With HSE, we obtain for Y on Hf's site next to Y on Hf's site in HfO2 (Pca21) (charge -1, spin 1/2, about C1 symmetry, nucleus: Hf with 7 O at 2.05 to 2.21 Å, 2.12 Å from the atom with the most spin) (remark: this charge is never the stable one; the electron may be partly the host's own; the isotropic part lacks core polarization) a principal ¹⁷⁷Hf hyperfine value (smallest in size) of -17.9 MHz, a principal ¹⁷⁷Hf hyperfine value (middle in size) of -18.2 MHz and a principal ¹⁷⁷Hf hyperfine value (largest in size) of -20.1 MHz.